Calculated properties

We ran harmonic transition-state theory on RPBE//rev-vdW-DF2 on AlI₃* → AlI₂* + I* on Al-terminated θ-CuAl₂(001) with 8.2 Cl/nm² preadsorbed (surface cell area 1.46 nm²) (remark: the surface itself rearranges; the layer rearranges into a higher form than its reference, and a lower one may exist; any barrier to entering the layer is left out; may be too fast, as any rise to the separated fragments isn't counted) and found that its log10 of the reactive sticking probability at 300 °C, assuming no blocking by the layer is -17.3.

When surface-bound SiH₃Br on (210)-oriented HfSi (silicon termination, axial lengths b < c < a) is calculated with detailed balance with unit sticking on r²SCAN+rVV10//rev-vdW-DF2 (remark: the same calculation in rev-vdW-DF2 missed its lab check on binding energies; some starts fell apart, so it may be short-lived), the log10 k_des(200 °C) in s⁻¹ is -2.7, the log10 k_des(300 °C) in s⁻¹ is 0.7 and the log10 k_des(400 °C) in s⁻¹ is 3.0.

We ran r²SCAN on r²SCAN+rVV10 geometries on an O atom (in Cl2MoO; bonded to Mo, and to Ir of the surface) of the adsorbed product of the step MoO2Cl2 → MoOCl2* + O* on Ir(111) (clean surface) (surface concentration Γ = 0.98 nm⁻²) (remark: the product may have lower forms) and found that its ground-state QTAIM charge of O is -0.81 e, its net Bader charge of the core-ionized oxygen atom, core-hole charge included is -0.61 e and its screening electrons gained by the adsorbate with the core hole (Bader count, which overstates charge transfer) is 0.90.

We ran DD-PBE0 on HSE06 geometries on the point defect Os_Ga in β-Ga₂O₃ (space group C2/m, No. 12) (charge +2, spin 3/2, on the Ga site with 6 O at a mean 2.00 Å, about Cs symmetry, nucleus: Os with 6 O at 1.92 to 2.00 Å, part of the defect and with the most spin) and found that its N↑ − N↓ in the atom's Voronoi cell is 2.104 electrons.

We ran HISS on a Si DB (3 N back-bonds) with As on the Si site, Si₃N₄ on polar GaN, near-interface (5.1 Å into amorphous Si₃N₄ from interface 2 (N face, (0001̄), of GaN)) (remark: one site in one model; shallow levels aren't counted) and found that its stable defect charge at E_F − E_V = 0, with E_V that of GaN is 0.00 e and its stable charge q at the GaN conduction-band edge Fermi level position is -2 e.

When an m-ZrO₂ (1̄11) slab in vacuum (P21/c, 5 cation layers) (H₂O coverage of 6 per 44 Å² on each side) is calculated with one-shot HSE06 on r²SCAN+rVV10 orbitals and geometries (remark: this method missed its lab check; some molecules are loosely bound and turn easily; sensitive to the arrangement of H; the k-mesh can miss a band edge), the ionisation energy from the bulk band edge (mean of both faces) is 6.36 eV.

We ran r²SCAN+rVV10 on r²SCAN geometries on the recoil ejection of ZnCl from the surface of initially bare wurtzite ZnO(10-10), then modified (O replaced by 2 Cl: 1.5 per nm²) (kick along the outward normal to the group ZnCl as a whole with ligands that it shared with its neighbours, which has 2 Zn-O, 1 Zn-Cl and 2 Cl-Zn bonds to the surface and whose Zn lies 2.85 Å below the highest atom, 1.34 nm² cell at 0 K) (remark: not checked against measurements) and found that its ΔE for removal of neutral ZnCl to infinity (all atoms frozen) is 7.51 eV.

We ran r²SCAN+rVV10//rev-vdW-DF2 on Al(CH₃)₃ on Al-terminated Al₃Ta(110) with 5.7 I atoms per nm² preadsorbed (surface cell area 1.4 nm²) (remark: the same calculation in rev-vdW-DF2 missed its lab check on clean surfaces; the layer rearranges into a higher form than its reference, and a lower one may exist; it may split as it lands; an adsorbed state may be short-lived; it binds differently on the clean surface) and found that its adsorption energy difference from the bare surface (positive if weaker) is 0.61 eV.

We ran r²SCAN molecular dynamics on the recoil ejection of Pt from the surface of bare (111) face of Pt (initial kinetic energy 10.52 eV on the highest Pt atom (Pt-Pt bonds to the surface: 9), velocity 25° from the outward normal at a random open azimuth, 0.80 nm² cell, 0 K, one trajectory) and found that its peak restoring force on Pt is 3.06 eV/Å, its height of the Pt atom above its initial position when the force peaks is 2.33 angstrom, its polar angle of the outgoing velocity as the Pt comes free is 63 deg, its kinetic energy of the outgoing platinum atom transverse to the surface normal as it comes free is 2.22 eV, its lattice kinetic energy as the departing Pt atom clears the slab is 0.33 eV and its largest displacement of any substrate atom when the platinum atom breaks free of the surface is 0.50 angstrom.

When gaseous Mo(C2H4)(CO)4 (name: tetracarbonyl(ethylene)molybdenum) is calculated with binary-encounter-Bethe (BEB) theory on G0W0 levels//ωB97X-D3(BJ) (remark: not checked against measurements), the total electron-impact ionization cross section at 8 eV is 0.0381 Å², the total electron-impact ionization cross section at 10 eV is 1.02 Å², the total electron-impact ionization cross section at 12 eV is 2.11 Å², the total electron-impact ionization cross section at 15 eV is 3.88 Å², the total electron-impact ionization cross section at 20 eV is 8.55 Å² and the total electron-impact ionization cross section at 30 eV is 15.9 Å².

When an O atom (bonded to 4 In at 2.18 to 2.31 Å) in amorphous In-Zn-O with In:Zn = 5:1 (pristine, quenched model 6) is calculated with DFT-r2SCAN (remark: such values missed their lab check; a learned potential made the glass), the ¹⁷O quadrupolar coupling constant C_Q is 1.79 MHz and the asymmetry parameter η of the electric field gradient tensor is 0.65.

When the homogeneous gas reaction HfF₄ + GeH₂ → Hf(GeH₂F)F₃ (bond insertion) is calculated with ωB97X-D3(BJ) (remark: the bond is only partly broken in the product), the Hf···F distance for the cleaved bond in the product is 2.14 angstrom, the Mayer bond order of the broken Hf-F bond in the product is 0.45, the length of the newly formed Hf–Ge bond in the product is 2.71 angstrom, the Mayer bond order of the product's new hafnium–germanium bond is 0.63, the length of the newly formed Ge–F bond in the product is 1.99 angstrom and the Mayer bond order of the product's new germanium–fluorine bond is 0.45.

We ran DFT-HSE06 on the (Au_Si + Liᵢ) complex in diamond cubic Si (charge -1, spin 1/2, about C1 symmetry, nucleus: Si with 3 Si at 2.32 to 2.36 Å, 1 Au at 2.41 Å and 1 Li at 2.69 Å, 3.81 Å from the atom with the most spin) (remark: rough, as it's sensitive to the k-mesh; the isotropic part lacks core polarization) and found that its smallest-magnitude principal value of the ²⁹Si hyperfine tensor is -21.1 MHz, its middle principal silicon-29 HFC value by magnitude is -22.1 MHz and its largest-magnitude principal value of the ²⁹Si hyperfine tensor is -44.2 MHz.

We ran r²SCAN-D4/SMD//B3LYP-D4 on the aqueous cleavage of the Si-O bond of Si(OH)2-O in the ring Si(OH)2O(Si(OH)2O) (a cluster model of strained SiO2) by HF with H3O⁺ (3 additional explicit water molecules, 1 M preassociated etchant, associative pathway) (remark: this method missed its lab check; no saddle was found, so a constrained structure stands in for it; in ωB97M-V/SMD it lies below a neighboring minimum, so is no barrier from that side) and found that its relative free energy of TS2 at 25 °C (Si-O cleavage, separated reactants taken as zero) is -15.0 kJ mol⁻¹.

When a C atom (in a molecule with no bond to the surface; bonded to O and 3 C) of intact adsorbed tBuOH on α-cristobalite SiO₂(101) slab with single (Q3) silanols at a coverage of 4.9 nm⁻² (surface concentration Γ = 0.61 nm⁻²) is calculated with r²SCAN ΔSCF on r²SCAN+rVV10 geometries (remark: not checked against measurements), the core-level C 1s binding-energy shift (relative to C bonded to O and 3 C in gaseous tBuOH) is 0.27 eV, the initial-state part of the C 1s shift (relative to C bonded to O and 3 C in gaseous tBuOH) is 0.94 eV and the final-state (screening) part of the C 1s shift (relative to C bonded to O and 3 C in gaseous tBuOH) is -0.67 eV.

We ran DFT (LDA) on SnSSe(S-Sn-Se)/PtSe₂ on sliding AbC AcB → AbC BaC, SnSSe on top and its atoms listed from the bottom (stacking order: bottom → top, anions: uppercase, in-plane lattices: strained to match) (remark: not checked against measurements; rough, as the gap is nearly or fully closed) and found that its change in the electrostatic potential offset (upper vacuum plateau minus lower) is -238.0 mV, its switchable vertical polarization in 2D (half the absolute difference in areal dipole density between the two states) is 1.054 pC/m, its sliding energy barrier from AbC BaC stacking is 30.23 meV per unit cell, its area-normalised sliding barrier from the AbC BaC stacking is 2.568 meV Å⁻², its sliding energy barrier from AbC AcB stacking is 16.48 meV per unit cell and its interlayer shear strength τ_s out of AbC BaC stacking is 502 MPa.